| compound | case | functional | magnetization integrated over the atomic spheres of the Si(OH) at 8.67 fs [μB] | magnetization integrated over the atomic spheres of the Si(OH) at 19.17 fs [μB] | magnetization integrated over the atomic spheres of the Si(OH) at 29.67 fs [μB] | magnetization integrated over the atomic spheres of the Si(OH) at 43.17 fs [μB] | magnetization integrated over the atomic spheres of the Si(OH) at 59.67 fs [μB] | magnetization integrated over the atomic spheres of the Si(OH) at 79.17 fs [μB] |
|---|---|---|---|---|---|---|---|---|
| Si(100)-(2×1), with one OH and one H on each dimer, and every OH on the same side of the row | recoil ejection of Si(OH) from the surface, 1.18 nm² cell, 0 K, one simulation of a 8.674 eV kick along the outward normal to the whole Si(OH) unit, which is anchored by 3 Si-Si bonds and whose Si sits 2.04 Å below the top atom | r2SCAN molecular dynamics | 0.00 | 0.00 | 0.01 | 0.02 | 0.00 | 0.00 |